Computed values

The band of the rock of CH3 bonded to Si (mixed with the antisymmetric Si-C stretch of CH3 bonded to Si; the 4th highest in wavenumber of 4 such; one mode per cell) at the reacting site after the step N-H* + SiMe3(NMe2) → N-SiMe2(NMe2)* + CH4 on β-Si3N4(0001) with 6.0 NH2 and 6.0 NH per nm² (1.5 nm² cell) was studied in DFT (PBEsol) (remark: not checked against measurements; the product may have lower forms), where its infrared intensity (per cell, field normal to the surface) equals 0.0 km/mol.

Cu(In) in c-In2O3 (In site surrounded by 6 O atoms averaging 2.18 Å away, m_tot(q = 0) = 2 μB, m_tot(q = -1) = 1 μB, q = -1 not in its ground-state configuration) was studied in HISS (remark: such values missed their lab check), where its relaxation energy (charge 0, from the geometry of charge -1) equals 1.04 eV, its Huang Rhys factor (charge 0, from the geometry of charge -1) equals 25, its effective phonon energy (charge 0, along the 0/-1 configuration coordinate) equals 37 meV, its relaxation energy (charge -1, from the geometry of charge 0) equals 1.10 eV, its Huang Rhys factor (charge -1, from the geometry of charge 0) equals 31 and its effective phonon energy (charge -1, along the 0/-1 configuration coordinate) equals 32 meV.

Within harmonic transition-state theory on RPBE//rev-vdW-DF2, the reaction Ru(C2H5)Cp(CO)2* + H* → RuCp(CO)2* + C2H6* on Ru(10-15) (remark: a much lower path may exist) is found to have a log10 of the forward rate constant in s⁻¹ (200 °C, per site at unit coverages) of 0.8, a log10 of the forward rate constant in s⁻¹ (300 °C, per site at unit coverages) of 3.0, a log10 of the forward rate constant in s⁻¹ (400 °C, per site at unit coverages) of 4.6 and a log10 of the backward rate constant in s⁻¹ (300 °C, per site at unit coverages) of -15.1.

Within transition-state theory on r2SCAN+rVV10, the reaction C11H19O2* + H2O → Hthd + OH* at a full inhibitor layer of 2,2,6,6-tetramethyl-3,5-heptanedione (enol) (bound by Hthd + OH* → C11H19O2* + H2O; 1.4 per nm²) on amorphous SiO2 surface bearing 4.1 OH groups per nm² (cell footprint 1.45 nm², gas pressure set to 10 Pa) (remark: this method missed its lab check on layers' densities and losses; one patch of a glass that a learned potential made; the reference surface relaxed to a lower form; the slab has a lower form) is found to have a Arrhenius activation energy of the reaction from the adsorbed state (250 °C) of 1.13 eV, a log10 of the prefactor of the reaction from the adsorbed state in s⁻¹ (250 °C) of 11.2, a log10 of the rate constant of the reaction from the adsorbed state in s⁻¹ (250 °C) of 0.3, a log10 of the reverse rate constant in s⁻¹ (250 °C) of 1.7, a Arrhenius activation energy of desorption of the gaseous product (250 °C) of 0.59 eV and a log10 of the prefactor of desorption of the gaseous product in s⁻¹ (250 °C) of 18.2.

N(i) in In1 P1 was studied in DD-RSH-CAM (remark: a lower state may be missing; this method missed its lab check on levels), where its zero phonon line (electron capture at charge +1) equals 0.87 eV, its relaxation energy (electron capture at charge +1) equals 0.85 eV, its mean phonon energy (electron capture at charge +1) equals 12 meV, its lower bound on the Huang Rhys factor (electron capture at charge +1) equals 68.4 and its classical barrier to nonradiative capture (electron capture at charge +1) equals 0.00 eV.

Pt(Zn) in O1 Zn1 (charge +2, spin 1, about C3v symmetry, nucleus: O with 4 Zn at 1.94 to 1.98 Å, 4.97 Å from the atom with the most spin, mean of 6 alike) was studied in PBEsol on HSE06 geometries (remark: the ground state is unsure), where its isotropic ¹⁷O hyperfine coupling a equals -1.65 MHz, its axial ¹⁷O hyperfine coupling b (A∥ = a + 2b) equals -1.20 MHz, its quadrupole coupling eQVzz/h of ¹⁷O equals -0.40 MHz and its net spin on the atom (in its Voronoi cell) equals 0.014 electrons.

germanium-doped tetragonal-phase Hf0.5Zr0.5O2 (P42/nmc), doping level 6.25% of cation sites (epitaxially strained to the (001) plane of the polar phase at +1% biaxial strain, in its own lowest-energy orientation, single Hf15Zr15Ge2O64 SQS) was studied in DFT-LDA (remark: not checked against measurements; the tetragonal cell is distorted, and is tetragonal only on average), where its mean optical permittivity equals 5.21.

Within r2SCAN+rVV10, B(Te) in α-Sb2Te3 (6c Wyckoff site, 3 Sb neighbors, mean distance 3.00 Å) (remark: this charge state isn't settled) is found to have a Bader charge of the B atom (defect charge +1) of -0.11 e, a Bader charge of the B atom (defect charge -2) of -0.59 e and a Bader charge of the B atom (defect charge -3) of -0.68 e.

gaseous BHMeCl (name: chloro(methyl)borane) was studied in ωB97M-V//ωB97X-D3(BJ) (remark: not checked against measurements; the ion is at best metastable), where its adiabatic electron affinity equals -0.31 eV and its anion vertical detachment energy equals 0.40 eV.

TiH(NH2)* → TiH* + NH2* on N/Ti-terminated TiN(100) was studied in r2SCAN+rVV10//rev-vdW-DF2 (remark: this method puts whole depositions too far uphill), where its reaction energy (each species adsorbed separately) equals 1.83 eV.

The reaction O-H* + Hf(NMe2)4 → O-Hf(NMe2)3* + HNMe2 (Hf(NMe2)4 = tetrakis(dimethylamido)hafnium) at a full inhibitor layer of (dimethylamino)trimethylsilane (bound by SiMe3(NMe2) + H* → SiC3H9* + C2H7N; 2.5 per nm²), less one molecule per cell, on disordered RuO2 layer on Ru(0001), with 3.8 OH per nm² (a model of ruthenium's native oxide) (1.57 nm² cell, gas at 10 Pa) was studied in transition-state theory on optB88-vdW//r2SCAN+rVV10 (remark: not checked against measurements; from a constrained structure, not a true saddle; its electronic state is in doubt; one patch of a glass that a learned potential made; the top may be a constrained point on the way into the layer; with estimated vibrations), where its Arrhenius activation energy of the reaction from the adsorbed state (250 °C) equals 0.87 eV, its log10 of the rate constant of the reaction from the adsorbed state in s⁻¹ (250 °C) equals 3.7, its log10 of the reverse rate constant in s⁻¹ (250 °C) equals -7.1 and its log10 of the reaction probability per collision (250 °C) equals -4.4.

Within hybrid DFT (HSE06), a Si atom (bonded to 4 O at 1.61 to 1.64 Å; 6.1 Å into the amorphous SiO2 from the interface at the N face (000-1) of GaN) (the lower in binding energy of 2 such) in a stack of polar-oriented GaN with SiO2 overlayers (remark: one small model of the interface) is found to have an intrinsic-atomic-orbital (IAO) charge of Si (ground state) of 1.85 e.

The band of the Si-C stretch of CH3 bonded to Si (mixed with the wag of SiH2 bonded to C and Ge; one mode per cell) at the reacting site after the step SiH3CH3(g) → SiH2CH3* + H* (at neighbouring atoms of two dimers in one row (bare Ge and bare Ge)) on clean Si(001)-2×1 (2.4 nm² cell) was studied in DFT (PBEsol) (remark: not checked against measurements; the product may have lower forms; rough, from few k-points), where its infrared intensity (per cell, summed over both in-plane directions) equals 58 km/mol.

Within LAK + Landauer transport, substitutional C (Si site) at the (101) twin boundary of NiSi in the MnP structure (solute coverage 1.98 atoms/nm²) (remark: the same calculation in r2SCAN missed its lab check on pure metals' clean boundaries; a lower structure may exist; may not be converged) is found to have a specific resistance added to the clean boundary's of 0.78 fΩ m², a specific resistance of 2.54 fΩ m², a mean electron reflection probability of 61.1 % and a Landauer conductance per area of 0.2408 ×10¹⁵ S/m².

gaseous Co(NO) (name: nitrosylcobalt) was studied in binary-encounter-Bethe (BEB) theory on Hartree-Fock orbitals with an ωB97M-V threshold (remark: not checked against measurements; its ionization threshold is unsure; Hartree-Fock's electronic state may differ from DFT's; a ground state's spin is unsure; spin-contaminated; lacks the spin-orbit correction), where its peak total electron-impact ionization cross section equals 6.07 Å² and its electron energy at the peak of the ionization cross section equals 88 eV.

Within scalar-relativistic r2SCAN, an isolated system of one neutral chlorine atom and one neutral copper atom (lowest electronic state found, unrestricted calculation) is found to have a net number of unpaired spins (0.5 Å apart) of 0.00, a net number of unpaired spins (0.6 Å apart) of 0.00, a net number of unpaired spins (0.7 Å apart) of 0.00, a net number of unpaired spins (0.8 Å apart) of 0.00, a net number of unpaired spins (0.9 Å apart) of 0.00 and a net number of unpaired spins (1 Å apart) of 0.00.